## RuPdZnGa in F-43m, (110) surface, 6.4 Å film
HSE results
remark: doubtful: it includes the strain energy of another functional's geometry
surface energy: 1.7 J/m2

## orthorhombic Ta5Co(0 1 0) surface in Cmmm, No. 65, 13.3 Å film
EAM (force field) results
surface energy: 2.1 J/m2

## tetragonal YCo2Si2(1 0 0) surface in I4/mmm, No. 139, 3.8 Å film
r²SCAN results
surface energy: 2.3 J/m2

## Mo3GeSi5 in Imm2, (010) surface, 9.6 Å film
r²SCAN+SOC results
surface energy: 2.9 J/m2

## FePd2Au in P4/mmm, (110) surface, 3.9 Å film
GGA-PBEsol results
surface energy: 1.8 J/m2

## monoclinic NbW4Mo(1 0 0) surface in C2/m, No. 12, 15.5 Å film
SG4 results
remark: doubtful: it includes the strain energy of another functional's geometry
surface energy: 3.8 J/m2

## orthorhombic LaAuS2(0 0 1) surface in Pmma, No. 51, 17.3 Å film
r²SCAN+rVV10+SOC results
remark: doubtful: it includes the strain energy of another functional's geometry
surface energy: 0.5 J/m2

## α-diniobium carbide(0 1 0) surface in Pnma, No. 62, 7.7 Å film
GGA-PBEsol results
surface energy: 3.4 J/m2

## monoclinic Hf5In2(1 0 0) surface in C2/m, No. 12, 12.6 Å film
MACE-MPA-0 (machine-learned potential) results
surface energy: 1.7 J/m2

## Sc4Cu2ZnAl in R-3m, (11-20) surface, 11.6 Å film
rev-vdW-DF2 results
remark: doubtful: it includes the strain energy of another functional's geometry
surface energy: 1.5 J/m2

## monoclinic In2S2Se(0 0 1) surface in C2/c, No. 15, 11.9 Å film
HSE results
surface energy: 0.1 J/m2

## rhombohedral FeIr2Pd(11-20) surface in R-3m, No. 166, 5.4 Å film
vdW-DF results
remark: doubtful: it includes the strain energy of another functional's geometry
surface energy: 2.3 J/m2

## Zr4N3 in I4/mmm, (100) surface, 11.4 Å film
HSEsol results
remark: doubtful: it includes the strain energy of another functional's geometry
surface energy: 1.8 J/m2

## orthorhombic Hf2Ga2Al(1 0 0) surface in Fdd2, No. 43, 9.3 Å film
HSE03 results
remark: doubtful: it includes the strain energy of another functional's geometry
surface energy: 1.7 J/m2

## orthorhombic La2CuSn6(0 1 0) surface in Amm2, No. 38, 4.5 Å film
r²SCAN results
surface energy: 0.8 J/m2

## Sn in Pa-3, (110) surface, 4.2 Å film
HSE results
remark: doubtful: it includes the strain energy of another functional's geometry
surface energy: 0.4 J/m2
observed: Sn (I41/amd): mean surface energy = 0.685 J/m² (in Sn vapour, wire stretching)